Calculated properties

HCHO adsorbate on Al/Cu-terminated θ-phase CuAl₂(101) was studied in rev-vdW-DF2, where its shortest bond from adsorbate C to surface Al equals 2.03 Å, its shortest bond from adsorbate O to surface Al equals 1.81 Å, its shortest bond from adsorbate O to surface Cu equals 2.11 Å, its longest C-H bond length within the adsorbate equals 1.11 Å and its C-O bond length within the adsorbate equals 1.45 Å.

CH₂ on Al-terminated D0₂₃-ZrAl₃(110) was studied in rev-vdW-DF2, where its shortest bond from adsorbate C to surface Al equals 1.99 Å and its C-H bond length within the adsorbate equals 1.10 Å.

Within rev-vdW-DF2, cyclo[C(CH₂CH₃)CH₂CH₂CH₂CH] adsorbate on the Al-terminated (100) surface of NiAl is found to have a shortest bond from adsorbate C to surface Al of 2.02 Å and a longest C-C bond length within the adsorbate of 1.59 Å.